Computed values

Formula	Space group	System	Theory	Remark	Result
Mg3VO4	Pm-3m	neutral O vacancy (next to 6 Mg), 32-atom cell	PBEsol	-	net spin magnetisation per cell 0.000 μ_B; largest single-site spin moment (m_max) 2.397 μ_B
ZrMo3S5Te3	P3m1	Te_S^{0} (site 2 of 5), 36-atom simulation cell	r2SCAN+D3(BJ)	doubtful	net spin magnetisation per cell 2.049 μ_B
Mo3S5Se	P3m1	neutral Mo-on-S antisite (site 3 of 5), 36-atom cell	TM	-	net spin magnetisation per cell 2 μ_B; largest single-site spin moment (m_max) 1.734 μ_B
MgZn2O3	P3m1	Ag_Zn (site 4 of 4), 1 out of 16	PBEsol	-	net spin magnetisation per cell 0.999 μ_B; largest single-site spin moment (m_max) 0.265 μ_B
FrBe2BO3F2	R32	v_Fr^{0}, 36-atom simulation cell	PBEsol	-	net spin magnetisation per cell 1 μ_B; largest single-site spin moment (m_max) 0.057 μ_B
Al4PAs3	I-42m	Ge_P, 1 out of 5	DD-RSH-CAM	doubtful	net spin magnetisation per cell 1 μ_B; largest single-site spin moment (m_max) 0.143 μ_B
WSTe	P-6m2	H_i^{0}, 24-atom simulation cell	MGGAC	doubtful	net spin magnetisation per cell 0.248 μ_B; largest single-site spin moment (m_max) 0.047 μ_B
BeP2	C2/c	Pb_P (site 1 of 5), 1 out of 16	HSE12s	doubtful	net spin magnetisation per cell 0.000 μ_B; largest single-site spin moment (m_max) 0.000 μ_B
Rb2PdF2Cl2	Cmmm	Cl_i^{0}, 28-atom simulation cell	PBEsol	-	net spin magnetisation per cell 1 μ_B; largest single-site spin moment (m_max) 0.233 μ_B
KAgOsCl6	P312	I_Cl, 1 out of 18	r2SCAN	-	net spin magnetisation per cell 6 μ_B; largest single-site spin moment (m_max) 1.280 μ_B
CuSO3	C2/m	v_Cu^{0}, 30-atom simulation cell	rVV10	doubtful	net spin magnetisation per cell 0.203 μ_B; largest single-site spin moment (m_max) 0.389 μ_B
Rb2NbSeCl5	I4mm	Mo_Nb, 1 out of 4	r2SCAN	-	net spin magnetisation per cell 0.999 μ_B; largest single-site spin moment (m_max) 1.068 μ_B
Ba3Tb2O5Cl2	I4/mmm	Br_Cl, 1 out of 4	TASK	-	net spin magnetisation per cell 24 μ_B; largest single-site spin moment (m_max) 5.827 μ_B
Ca5CoO6	C2/m	H_i^{0}, 36-atom simulation cell	SOGGA11	-	net spin magnetisation per cell 8.001 μ_B; largest single-site spin moment (m_max) 2.507 μ_B
K4Ag2SbBi	Amm2	v_Sb^{0}, 32-atom simulation cell	r2SCAN	doubtful: the moment doesn't fit the electron count, so bands are partly filled on this k-mesh	net spin magnetisation per cell 0.500 μ_B; largest single-site spin moment (m_max) 0.019 μ_B
huntite-type LaFe3B4O12	-	S_O (site 3 of 3), x_S = 8.33%	MVS	not the ground state	net spin magnetisation per cell 15 μ_B; largest single-site spin moment (m_max) 4.210 μ_B